Formula; Space group; Functional; Result; experimental value
C12H11BrN2O2S; P-1; r2SCAN+rVV10 shifted to the HSE06 gap; "n(589 nm) at 49° from the b axis 1.59; principal refractive index at 589 nm (32° from a) 2.05; refractive index n for 589 nm light polarised at 41° to the c axis 2.60"; -
TlBi4F13; I-4; r2SCAN shifted to the HSE06 gap with spin–orbit coupling; "n(E ⊥ c) at 589 nm 1.89; refractive index n in the crystallographic c direction at λ = 589 nm 1.90"; -
CaHAsO4; P2/c; r2SCAN shifted to the HSE06 gap; "refractive index n for 589 nm light polarised at 36° to the c axis 1.69; real part of the refractive index for E ∥ b at 589 nm 1.73; principal refractive index at 589 nm (36° from a) 1.76"; CaHAsO4 (weilite, P-1): refractive index = 1.688 (at 589 nm)
CeGdCu2O2Te2; P4mm; r2SCAN shifted to the HSE06 gap; "n(E ⊥ c) at 589 nm 2.83; refractive index n in the crystallographic c direction at λ = 589 nm 2.79"; -
O3-NiO2; -; r2SCAN+U+rVV10 shifted to the HSE06 gap; "n(E ⊥ c) at 589 nm 3.41; refractive index n in the crystallographic c direction at λ = 589 nm 2.55"; -
SrTaAsO6; P312; r2SCAN shifted to the HSE06 gap; "n(E ⊥ c) at 589 nm 1.96; refractive index n in the crystallographic c direction at λ = 589 nm 1.84"; -
Na2CdPt2O6; C2/m; r2SCAN shifted to the HSE06 gap; "index of refraction at 589 nm for light polarized perpendicular to the ab-plane 2.07; real part of the refractive index for E ∥ b at 589 nm 2.42; index of refraction along a at a wavelength of 589 nm 2.42"; -
SrCaCdP2; Cmc2_1; r2SCAN+rVV10 shifted to the HSE06 gap; "index of refraction along a at a wavelength of 589 nm 3.31; real part of the refractive index for E ∥ b at 589 nm 3.46; refractive index n in the crystallographic c direction at λ = 589 nm 3.30"; -
RbMnTiSe3; P21/m; r2SCAN+rVV10 shifted to the HSE06 gap; "RI at 589 nm (close to the ab-plane normal) 2.53; real part of the refractive index for E ∥ b at 589 nm 3.32; principal refractive index at 589 nm (7° from a) 3.70"; -
SrCa7Mn6Al2O20; P1; r2SCAN+U shifted to the HSE06 gap; "RI at 589 nm (close to the ab-plane normal) 2.09; n(589 nm) at 5° from the b axis 2.18; index of refraction along a at a wavelength of 589 nm 2.28"; -
PbCdCoO4; Imma; r2SCAN+U shifted to the HSE06 gap; "index of refraction along a at a wavelength of 589 nm 2.40; real part of the refractive index for E ∥ b at 589 nm 2.51; refractive index n in the crystallographic c direction at λ = 589 nm 2.51"; -
Gd2Zr2O5Se2; I4/mmm; r2SCAN shifted to the HSE06 gap; "n(E ⊥ c) at 589 nm 2.42; refractive index n in the crystallographic c direction at λ = 589 nm 2.40"; -
BeCl2·4H2O; P2_1/c; r2SCAN+rVV10 shifted to the HSE06 gap; "real part of the refractive index for E ∥ b at 589 nm 1.54; RI at 589 nm (close to the ab-plane normal) 1.55; principal refractive index at 589 nm (5° from a) 1.56"; BeCl2(H2O)4 (phase not stated): refractive index = 1.513 (at 589 nm, middle principal value)
Ba2MgB6O12; R-3; r2SCAN shifted to the HSE06 gap; "n(E ⊥ c) at 589 nm 1.71; refractive index n in the crystallographic c direction at λ = 589 nm 1.62"; -
Zn3Al2S6; R3; r2SCAN shifted to the HSE06 gap; "n(E ⊥ c) at 589 nm 2.28; refractive index n in the crystallographic c direction at λ = 589 nm 2.30"; -
C8H10F2N6O3; P-1; r2SCAN+rVV10 shifted to the HSE06 gap; "n(589 nm) at 44° from the b axis 1.47; principal refractive index at 589 nm (35° from a) 1.86; refractive index n for 589 nm light polarised at 33° to the c axis 2.06"; -
Ta3SIBr6; P3m1; r2SCAN+rVV10 shifted to the HSE06 gap; "n(E ⊥ c) at 589 nm 2.30; refractive index n in the crystallographic c direction at λ = 589 nm 2.86"; -
Rb2NaRhCl6; P-3m1; r2SCAN+rVV10 shifted to the HSE06 gap; "n(E ⊥ c) at 589 nm 1.82; refractive index n in the crystallographic c direction at λ = 589 nm 1.81"; -
Li3NpS3; R-3; r2SCAN shifted to the HSE06 gap; "n(E ⊥ c) at 589 nm 2.39; refractive index n in the crystallographic c direction at λ = 589 nm 2.24"; -
CsRbTiBr6; P312; r2SCAN+rVV10 shifted to the HSE06 gap; "n(E ⊥ c) at 589 nm 1.95; refractive index n in the crystallographic c direction at λ = 589 nm 2.02"; -
Cd2SbAt; I-42d; r2SCAN+rVV10 shifted to the HSE06 gap; "n(E ⊥ c) at 589 nm 3.21; refractive index n in the crystallographic c direction at λ = 589 nm 3.47"; -
BaTeS2O8; C2/m; r2SCAN shifted to the HSE06 gap; "refractive index n for 589 nm light polarised at 24° to the c axis 1.74; real part of the refractive index for E ∥ b at 589 nm 1.92; principal refractive index at 589 nm (54° from a) 1.92"; -
HgFeHF6; P1; r2SCAN+U shifted to the HSE06 gap; "refractive index n for 589 nm light polarised at 45° to the c axis 1.60; principal refractive index at 589 nm (36° from a) 1.61; refractive index n for 589 nm light polarised at 46° to the c axis 1.66"; -
RbLiWBr6; C2/c; r2SCAN+U+rVV10 shifted to the HSE06 gap; "principal refractive index at 589 nm (12° from a) 2.05; refractive index n for 589 nm light polarised at 12° to the c axis 2.10; real part of the refractive index for E ∥ b at 589 nm 2.13"; -